crystal, symmetry, case, theory, remark, result
YAuSi, P-62m, "(10-10) surface, 18.0 Å film", r2SCAN+rVV10+SOC, doubtful: it includes the strain energy of another functional's geometry, E_surf 1.84 J/m2
L12 Pt3In, -, "(311) surface plane, 3.6-Å-thick slab", r2SCAN meta-GGA, -, E_surf 1.58 J/m2
Sr-Ag-Zn compound SrAg2Zn, R-3m, -, PET-OMat-S (machine-learned potential), without LO-TO splitting, maximum zone-center phonon frequency (no LO-TO splitting) 152 cm^-1
VW4CN4, P3m1, "As incorporated on the N sublattice (As_N) (site 4 of 4), substitution level 1/16", DFT (PBEsol), -, substitutional energy 3.80 eV
Ca2MgWN4, Pmn21, "(110) surface, 9.5 Å film", HISS, -, theoretical E_g (direct) 3.306 eV
Mg-Y-Zn-Cd compound MgY2Zn2Cd2, C2/m, -, PET-MAD-S 1.6 (machine-learned potential), -, bulk modulus 60 GPa
Ca-In-Sn compound Ca3In12Sn, P4/mmm, "Mg incorporated on the In sublattice (Mg_In) (site 3 of 5), substitution level 1/24", HSE06 hybrid DFT, -, D(E) averaged from about 0.4 eV below to about 0.4 eV above E_F 0.419 states/eV per atom
Al2S2ClBr, Cm, "Te incorporated on the S sublattice (Te_S) (site 2 of 2), substitution level 1/12", MACE-MPA-0+D3(BJ) (machine-learned potential), -, substitutional energy 1.49 eV
Au-Ag-In compound Au6Ag2In, C2/m, "(001) surface plane, 8.2-Å-thick slab", r2SCAN meta-GGA, -, D(E) averaged from about 0.2 eV below to about 0.2 eV above E_F 0.312 states/eV per atom
cadmium mercury zinc sulfide (CdHgZn2S4), P-42m, "neutral Hg monovacancy (V_Hg), 32-atom simulation cell", DSH, "doubtful: a hybrid seldom loses a moment, so this one has probably kept a false state from its start", theoretical max. energy gap near E_F 2.135 eV; theoretical occupied-unoccupied gap 0.000 eV; net spin magnetization integrated over the cell 0.000 Bohr magnetons; maximum atom-resolved spin moment 0.000 Bohr magnetons
Pd4Au3Al, I4/mmm, "(100) surface, 4.1 Å film", HSE06 hybrid DFT, -, E_vac − E_F 5.14 eV
Cr4N, Fdd2, "(010) surface, 6.9 Å film", DFT (PBEsol), -, theoretical bandgap energy 0.00 eV